First-principles data

Within PBEsol ΔSCF on HSE06 geometries, a Si atom (bonded to 3 Si at 2.41 to 2.52 Å; 1.8 Å from the defect's centre; 8.4 Å into the Si from the interface) at a Si vacancy (charge -1; spin moment 1 μB; 7.6 Å into the Si from the interface) in a stack of SiO2/Si(001) stack under +1.5% biaxial strain (tensile) (remark: atoms' shifts narrowly missed their lab check; one small model of the interface; the frozen core made Si's shifts 12% too large in test molecules) is found to have an initial-state part of the Si 2p shift (relative to the same atom without the defect) of 0.43 eV and a final-state (screening) part of the Si 2p shift (relative to the same atom without the defect) of -0.34 eV.